Simulation summary

a free-standing (111) film of 5 cation layers cut from monoclinic (P21/c) HfO2, with 1 H2O taken up on each face per 49 Å² cell | r2SCAN+rVV10 (remark: not checked against measurements) | mean cation Bader charge in cation layer 1 (counted from the surface, mean of both faces) 2.64 e | mean cation Bader charge in cation layer 2 (counted from the surface, mean of both faces) 2.65 e | mean cation Bader charge in cation layer 3 (counted from the surface, mean of both faces) 2.65 e
surface decomposition of CH3CH2CH2CH2* to CH3CH2CH2CH* + H* on the Si termination of tetragonal-phase WSi2(112) | harmonic transition-state theory on optB88-vdW//rev-vdW-DF2 (remark: the same calculation in rev-vdW-DF2 missed its lab check on barriers; the barrier may be too low, as DFT didn't follow the whole path) | log10 of the forward rate constant in s⁻¹ (200 °C) -3.2 | log10 of the forward rate constant in s⁻¹ (300 °C) -0.4 | log10 of the forward rate constant in s⁻¹ (400 °C) 1.6 | log10 of the backward rate constant in s⁻¹ (300 °C, per site at unit coverages) 2.8
cyclo[C(CHC)CHCHCHCHCH]_ads → cyclo[C(CC)CHCHCHCHCH]_ads + H_ads at the ruthenium (10-15) surface | r2SCAN+rVV10//rev-vdW-DF2 (remark: not checked against measurements) | reaction energy (each species adsorbed separately) -0.08 eV
the gas-phase reaction GeCl(OH)3 → GeCl(OH)2 + OH | a collision-limit estimate on ωB97M(2)//PBE0-D3(BJ) (remark: not checked against measurements) | log10 of an upper bound on the high-pressure rate constant in s⁻¹ (200 °C) -29.5 | log10 of an upper bound on the high-pressure rate constant in s⁻¹ (300 °C) -21.1 | log10 of an upper bound on the high-pressure rate constant in s⁻¹ (400 °C) -15.3
two-dimensional NbOBr2 monolayer with the NbOI2-type lattice, with +4% strain applied biaxially, polarization flipped uniformly at constant lattice parameters | HSE06 on r2SCAN+rVV10 geometries (remark: not checked against measurements; not at this method's own saddle) | switching barrier 234.14 meV per 8-atom cell
amorphous In-Ga-Zn-O (In:Ga:Zn = 3:1:2), O atom (neighbours In at 2.08 Å (which has 6 O), In at 2.14 Å (5 O), In at 2.15 Å (5 O), In at 2.63 Å (5 O); 2.65 Å from the defect) at an O vacancy (charge 0; the missing O was bonded to 3 In; nearest metals In at 1.8 Å, In at 1.8 Å, In at 2.1 Å, Ga at 3.6 Å and Zn at 3.7 Å), spectral broadening 1 eV, measured ZnO peak used as the energy calibration standard | r2SCAN with a full core hole (remark: such values missed their lab check; a learned potential made the glass) | onset of the O K-edge absorption (where the cross-section reaches 0.25 Mb) 531.10 eV | centroid of the O K-edge absorption (over 528 to 548 eV) 538.20 eV | peak energy of the O K-edge absorption (1st of 2 peaks) 533.0 eV | peak energy of the O K-edge absorption (2nd of 2 peaks) 535.9 eV
a-SiOCN containing 11 at.% H (Si40O40N18C10H14 cell), one HF molecule, closest guest–host pair H···O at 1.43 Å, in one cell's bottleneck, bounded by a ring of 7 Si, 2 N and 5 O and centred 1.57 Å from the nearest atom of the glass without the guest | r2SCAN on r2SCAN+rVV10 geometries (remark: not checked against measurements; the glass is a bond-switching model; for the intact gas, which may also react with the glass) | barrier to permeation (highest point of the easiest path through the glass, relative to the free gas) 0.98 eV | barrier to diffusion (highest point of the easiest path through the glass, relative to the lowest site) 1.49 eV
Al2O3 (amorphous), reaction Al-O + NH3 → Al-NH2 + H-O of one molecule with one Al-O bond, for one representative 1.77 Å Al–O bond, attacked Al coordinated by 4 O, leaving O by 3 Al, at 115° and 118° to the breaking bond | r2SCAN on r2SCAN+rVV10 geometries (remark: not checked against measurements; a learned potential made the glass; other bonds change too; the search is unsure in glasses with a metal) | energy of the molecule beside the bond before it reacts (relative to the free gas and the empty glass) 1.35 eV
wz-GaN with a cation-site B concentration of 25%, stress-free, Ga36B12N48 SQS supercell, one configuration | r2SCAN+rVV10 (remark: the same calculation in HSE06 missed its lab check) | theoretical band gap (counting any defect levels) 2.95 eV
the reaction Mo(CH2CHCH2)Cp(CO)2* → Mo(CH2CHCH2)Cp(CO)* + CO* on Mo(110) precovered with 4.6 H per nm², 1.75 nm² cell | harmonic transition-state theory on rev-vdW-DF2 (remark: this method missed its lab check on clean surfaces' barriers; a bond is so stretched that an adsorbate may be little more than its pieces; an adsorbed state may be short-lived; may be too fast, as any rise to the separated fragments isn't counted) | log10 of the forward rate constant in s⁻¹ (200 °C) 8.5 | log10 of the forward rate constant in s⁻¹ (300 °C) 9.2 | log10 of the forward rate constant in s⁻¹ (400 °C) 9.7
S interstitial defect inside an unsupported 2H-MoS2 monolayer with 2% in-plane biaxial tensile strain | rev-vdW-DF2 (remark: the same atoms are lower as another defect; not checked against measurements) | formation energy when neutral (from α-S) 5.05 eV | formation energy when neutral (Mo-rich) 6.37 eV | formation energy when neutral (S-rich) 5.05 eV
formation of SiH3SiH2* and HF* from Si2H6* and F* on the Si-terminated (011) facet of MnP-type RhSi (b < a < c setting) | optB88-vdW//rev-vdW-DF2 (remark: the same calculation in rev-vdW-DF2 missed its lab check; the barrier may be far too high, as the path may not begin at the reactant's lowest pose; probably too high; only an estimate, as no saddle converged) | activation barrier from the separately adsorbed reactants 1.07 eV
Si (elemental silicon), gadolinium on a lattice site (Gd_Si), off-centre Gd configuration, q = +1, n_def = 1 × 10^20 cm^-3, phonon–electron scattering omitted | HSE06 (partly with r2SCAN force constants) + T-matrix and Boltzmann transport (remark: the same calculation in r2SCAN missed its lab check on dopants that give free carriers; from a small supercell, whose images affect the defect strongly) | lattice thermal conductivity at 200 K 60.9 W/(m K) | lattice thermal conductivity at 400 K 38.9 W/(m K) | lattice thermal conductivity at 600 K 30.0 W/(m K)
bare a-InGaZnO4, C atom (bonded to 3 H and N; C-N 1.48 Å) of intact adsorbed (3-dimethylaminopropyl)dimethylindium, 0.86 nm⁻² coverage | r2SCAN on r2SCAN+rVV10 geometries (remark: one small patch, and a learned potential made the glass; partly dissociated, with a bond stretched by over 18%; at best metastable, as a reacted form is lower) | Bader charge of C (ground state) 0.26 e | Bader charge of C (with the core hole, counting its charge) -0.79 e | adsorbate's gain of Bader electrons with the core hole (which overstates the charge transfer) 0.11
[WOF(OH)2(H2O)2] species in an aqueous medium, distorted octahedral geometry, doublet spin state | B3LYP-D4/C-PCM with no outer waters | highest harmonic wavenumber 3826 cm-1
the aqueous cleavage of the Ge-O bond of Ge(OH)3-OSiH3 (a cluster model of SiGe's oxide) by H3PO4, 3 further explicit waters, etchant at 1 mol/L, associative path | ωB97M-V/SMD//B3LYP-D4 (remark: this method missed its lab check) | electronic energy of the reactant complex relative to the separated reactants -55.3 kJ/mol | electronic energy of the first transition state relative to the separated reactants (Ge-O forms) -40.5 kJ/mol | electronic energy of the first intermediate relative to the separated reactants (adduct) -55.4 kJ/mol | electronic energy of the second transition state relative to the separated reactants (H transfer) -36.4 kJ/mol | electronic energy of the second intermediate relative to the separated reactants (adduct) -45.5 kJ/mol | electronic energy of the third transition state relative to the separated reactants (Ge-O breaks) -36.5 kJ/mol